DFT results

GaI3 adsorption complex on clean Cu(111), non-dissociative adsorption, θ = 1.14 nm⁻² | r²SCAN+rVV10 (remark: partly dissociated, with a bond stretched by over 18%; at best metastable, as a reacted form is lower in r2SCAN+rVV10) | energy cost of deforming the surface to its adsorbed geometry 0.05 eV | molecular deformation energy on adsorption 3.27 eV | adsorbate-surface interaction energy E_int at the adsorbed geometry -6.30 eV | dispersion component of the adsorption energy from the nonlocal correlation functional -0.79 eV | ΔZPE of adsorption -0.01 eV | highest normal-mode wavenumber of the adsorbate in the harmonic approximation 116 cm⁻¹
SiMe2(OMe)2 adsorbed on hydroxylated α-Al2O3(0001), with 15.3 bridging OH per nm², coverage 0.73 per nm², intact | r²SCAN+rVV10 | energy cost of deforming the surface to its adsorbed geometry 0.05 eV | molecular deformation energy on adsorption 0.10 eV | adsorbate-surface interaction energy E_int at the adsorbed geometry -0.94 eV | dispersion component of the adsorption energy from the nonlocal correlation functional -0.40 eV
am-SiO2 with a surface OH concentration of 4.1 per nm², Hf atom (in H2HfO2; bonded to 2 O, and to 3 O of the surface) of the adsorbed product of the step O-H* + O-Hf(OH)3* → (O)2Hf(OH)2* + H2O (earlier: HfCl4 binds at O-H and loses Cl as HCl, then H2O replaces the grafted group's Cl with OH, releasing HCl (three times)), surface coverage 0.69 nm⁻² | r²SCAN+rVV10 (remark: one small patch, and a learned potential made the glass; the surface is metastable, as it has a lower form; the product may have lower forms) | smallest bonded Hf–O distance 1.90 Å | d_max(Hf–O) 1.98 Å | shortest adsorbate–surface Hf–O distance 2.00 Å | longest Hf–O(surf) bond length 2.24 Å | vertical position with respect to the top non-H surface atom prior to adsorption 0.5 Å
Cu/o-ZrO2/Cu stack in short circuit ((001)-oriented Pca2_1 film, (111)-oriented metal), 8-cation-layer monodomain film, abrupt interfaces, face-centered cubic copper strained to match, cubic fluorite as the polarization reference | LDA on r²SCAN+rVV10 geometries (remark: not checked against measurements) | out-of-plane internal field E_int in the film (positive if parallel to the polarization) 1.5 MV/cm
an adatom of Au on free-standing monolayer WS2 (2H) under 4% biaxial tension | HSE06 (remark: not checked against measurements) | binding energy of the free neutral atom to the sheet (positive if bound) 0.40 eV
BHBr* dissociation to BH* + Br* at the (110) surface of molybdenum | optB88-vdW//rev-vdW-DF2 (remark: the same calculation in rev-vdW-DF2 missed its lab check) | energy barrier for the surface reaction from the adsorbed initial state 0.12 eV
gas-phase dissociative electron attachment e⁻ + SnH(NMe2)2 → SnH(NMe2) + NMe2⁻ | r²SCAN-D4//ωB97X-D3(BJ) (remark: not checked against measurements) | thermochemical threshold E_th(0 K) 0.60 eV
ZB GaN containing 8.33% calcium and 8.33% zirconium (cation basis), unstressed, disorder represented by a single Ga40Ca4Zr4N48 quasirandom cell | LDA (remark: not checked against measurements) | energy relative to the wurtzite phase 28.2 meV per formula unit
gallium mononitride (GaN), Mg_Ga–V_N pair, lowest-energy structure taken separately for each charge | r²SCAN (remark: not checked against measurements) | P_min (q = 0), lowest principal value of the elastic dipole tensor P_ij (P > 0 for expansion) 0.3 eV | middle principal value of the elastic dipole tensor P_ij at q = 0 (positive = expands the crystal) 0.3 eV | maximum eigenvalue of the elastic dipole tensor P_ij for q = 0 (positive = expansive) 0.6 eV
cubic niobium(IV) carbide (NbC) (Fm-3m), bound H–vacancy pair, with the vacancy on the C site,, H adjacent to 6 Nb | r²SCAN | QTAIM atomic charge q(H) -0.68 e | QTAIM atomic basin volume of H 6.7 Å^3
β-Si3N4(0001) with surface densities of 6.0 nm⁻² for NH2 and 6.0 nm⁻² for NH, band of the antisymmetric N-H stretch of weakly hydrogen-bonded NH2 bonded to Si (2 modes per cell) at the reacting site before the step N-H* + SiMe3Cl → N-SiMe2Cl* + CH4, A_cell = 1.5 nm² | rev-vdW-DF2 (remark: not checked against measurements) | surface-normal component of the infrared intensity per cell 7.3 km/mol
h-BN (P63/mmc), Pt on B's site | r²SCAN+rVV10 | d_NN(Pt–N) at q = -2 2.14 Å | off-center distance of the Pt dopant, charge state -2 1.42 Å | d_NN(Pt–N) at q = -3 2.04 Å | off-center distance of the Pt dopant, charge state -3 1.07 Å
reaction ScCp3(g) + 3 Al(CH3)3(g) → Al3Sc(s) + 24/5 CpH(g) + 33/5 H2(g) | r²SCAN+rVV10//rev-vdW-DF2 (remark: this method missed its lab check, putting depositions too far uphill) | reaction energy (electronic) 7.31 eV | free energy of reaction, ΔG_r, at 200 °C and a partial pressure of 1 bar for each gas 2.78 eV | free energy of reaction, ΔG_r, at 300 °C and a partial pressure of 1 bar for each gas 2.06 eV | free energy of reaction, ΔG_r, at 400 °C and a partial pressure of 1 bar for each gas 1.34 eV
a free-standing (-111) film of 5 cation layers cut from monoclinic (P21/c) HfO2, with 4 HF taken up on each face per 44 Å² cell | one-shot HSE06 on r²SCAN+rVV10 orbitals and geometries (remark: not checked against measurements; sensitive to the arrangement of H; the k-mesh can miss a band edge) | electron affinity (EA) based on the bulk conduction band edge, averaged over the top and bottom surfaces 1.64 eV
initially bare monoclinic ZrO2(-111), after replacing 5.3 O per nm² by S, reaction O(surface) + H2S(g) → S(surface) + H2O(g), 1.33 nm² cell | r²SCAN+rVV10 (remark: not checked against measurements) | coverage-averaged reaction energy, 0 → this coverage 0.10 eV | avg. reaction energy, initial coverage 3.0 nm⁻², final coverage as stated 0.45 eV
polar orthorhombic (Pca21) ZrO2 with Mn on 6.25% of the cation sites and compensating vacancies on 3.12% of the O sites, stress-free, one quasi-random Zr30Mn2O62 cell | HSE06 on r²SCAN+rVV10 geometries (remark: not checked against measurements) | theoretical energy gap (counting any defect levels) 3.50 eV